Calculated properties

Formula & Space group & Case & Theory & Change in volume [%] \\
\hline
intermetallic PdAg$_{4}$Cd$_{2}$In & R$\bar{3}$m & under an applied pressure of 1.5 GPa & DFT-PBE & -1.736 \\